Computed values

Calculations on a C atom (bonded to H and 2 C, and to 2 Ru of the surface; one of 2 alike) of intact adsorbed (2,4-dimethylpentadienyl)(ethylcyclopentadienyl)ruthenium on bare Ru(0001) (coverage 0.99 per nm²) with r2SCAN ΔSCF on r2SCAN+rVV10 geometries (remark: its lab check passed, but had no case like this; partly dissociated, with a bond stretched by over 18%) yield a core-level C 1s binding energy (from the Fermi level, calibrated to one measured line) of 284.69 eV.

Calculations on a C atom occupying an O lattice site adjacent to a Sr atom occupying a Hf lattice site in monoclinic HfO2 (charge +4, at a 3-fold site of O, C1 symmetry, local vibrational mode: the highest of 4, mainly a stretch of O-C) with r2SCAN (remark: its lab check passed, but had no case like this) yield an isotope shift of the harmonic wavenumber (¹³C in place of ¹²C at the defect's C) of -43.0 cm-1 and an isotope shift of the harmonic wavenumber (¹⁸O in place of ¹⁶O at an O 1.28 Å from the defect's C) of -13.2 cm-1.

Calculations on a Ga atom (bonded to 4 O; 3.58 Å from the defect) at an O vacancy (charge +2; the missing O was bonded to 3 In; nearest metals In at 2.3 Å, In at 2.6 Å, In at 2.7 Å, Ga at 2.8 Å and Ga at 3.1 Å) in amorphous InGaZnO4 cooled from the melt at 3 K/ps with HSE06 on r2SCAN geometries (remark: such values missed their lab check; a learned potential made the glass) yield a quadrupole coupling C_Q of ⁷¹Ga of -14.3 MHz.

With RPBE//r2SCAN+rVV10, we obtain for the reaction Cu* + WF6(g) → [1 W in Cu's place, with 5 F adsorbed]* + CuF(g) at a top Cu atom (originally bonded to 1 O) on clean (111) surface of Cu2O (A = 1.24 nm² per surface cell) (remark: not checked against measurements; another spin state is close in energy; its electronic state is in doubt; the new atom lies far from the old one's site) a reaction energy of the conversion of 1.35 eV.

With transition-state theory on r2SCAN+rVV10, we obtain for the reaction [CHO2]* + HfCl4 → Cl* + [CHO2]HfCl3 at a full inhibitor layer of HCOOH (bound by HCOOH + OH* → CHO2* + H2O; 4.1 per nm²) on a-SiO2 (4.1 OH/nm²) (1.45 nm² slab cell, gas phase at 10 Pa) (remark: not checked against measurements; one patch of a glass that a learned potential made; the slab has a lower form; with estimated vibrations) a Arrhenius activation energy of desorption of the gaseous product (250 °C) of 0.96 eV, a log10 of the prefactor of desorption of the gaseous product in s⁻¹ (250 °C) of 18.9 and a log10 of the rate constant of desorption of the gaseous product in s⁻¹ (250 °C) of 9.7.